Computed values

Cu2ZnBr2I2 in P1
functional: GGA-PBEsol
remark: without LO-TO splitting
top optical phonon: 198 cm⁻¹

monoclinic Pb5Se5O in C2/m
functional: GFN1-xTB (tight binding)
remark: without LO-TO splitting
top optical phonon: 210 cm⁻¹

rhombohedral ordered MgS0.25Te0.75 in R3m
functional: MACE-MPA-0 (machine-learned potential)
remark: without LO-TO splitting
top optical phonon: 343 cm⁻¹

Fe2MnB2 in P4/mbm
functional: r²SCAN
remark: doubtful; without LO-TO splitting
top optical phonon: 735 cm⁻¹

cubic neptunium monoselenide in Fm-3m
functional: LDA
remark: without LO-TO splitting
top optical phonon: 214 cm⁻¹

hexagonal Ni6NbGe6 in P6/mmm
functional: MACE-MPA-0 (machine-learned potential)
remark: without LO-TO splitting
top optical phonon: 333 cm⁻¹

rhombohedral InSbSe2 in R-3m
functional: LDA
remark: without LO-TO splitting
top optical phonon: 153 cm⁻¹

hexagonal InCoFe in P6_3/mmc
functional: MACE-MPA-0 (machine-learned potential)
remark: without LO-TO splitting
top optical phonon: 235 cm⁻¹

rhombohedral ordered Hg0.4Mg0.6S0.8Se0.2 in R3m
functional: SevenNet-0 (machine-learned potential)
remark: without LO-TO splitting
top optical phonon: 337 cm⁻¹

hexagonal Zr5HfS6 in P-62m
functional: GGA-PBEsol
remark: without LO-TO splitting
top optical phonon: 382 cm⁻¹

Mg2AuCu3 in R-3m
functional: EAM (force field)
remark: doubtful: it relaxed to a cell whose proportions differ from the given one's by over 8%; without LO-TO splitting
top optical phonon: 258 cm⁻¹

Sn4C5 in C2/m
functional: SevenNet-l3i5 (machine-learned potential)
remark: without LO-TO splitting
top optical phonon: 652 cm⁻¹

tetragonal K2GeI6 in I4/m
functional: PBEsol+D3
remark: without LO-TO splitting
top optical phonon: 175 cm⁻¹

orthorhombic Ag3RbF6 in Cmmm
functional: PET-MAD-S 1.6 (machine-learned potential)
remark: without LO-TO splitting
top optical phonon: 443 cm⁻¹

orthorhombic Sn2CuAuPd4 in Pmmm, (001) plane strained biaxially by -4.5%
functional: r²SCAN
remark: without LO-TO splitting
top optical phonon: 231 cm⁻¹

tetragonal Pd4Co4Mn in I4/mmm
functional: r²SCAN
remark: without LO-TO splitting
top optical phonon: 272 cm⁻¹